{"compound": "Cl on As's site in free-standing monolayer arsenene (buckled honeycomb)", "method": "HSE06 hybrid DFT", "remark": "the same atoms are lower as another defect; such sites, shapes and spins missed their lab check", "N_↑ − N_↓ (q = +1) [μB]": 1, "nearest-neighbour Cl–As distance in charge state +1 [Å]": 2.22, "Bader partial charge on the Cl atom, cell charge +1 [e]": -0.52, "N_↑ − N_↓ (q = 0) [μB]": 0.0, "nearest-neighbour Cl–As distance in charge state 0 [Å]": 2.22, "Bader partial charge on the Cl atom, cell charge 0 [e]": -0.52}
{"compound": "an N dangling bond (backed by two Si) near the interface of Si2N2O on Si(001)", "system": "4.7 Å into the amorphous Si2N2O from interface 2", "method": "HSE06 hybrid DFT", "remark": "one site in one model", "integrated spin density in charge state 0 [μB]": 1, "closest-neighbor bond length of the N atom, to Si, charge state 0 [Å]": 1.71, "net atomic charge on the N atom from IAO population analysis, charge state 0 [e]": -0.74, "largest local magnetic moment by Hirshfeld analysis, on N, charge state 0 [μB]": 0.73}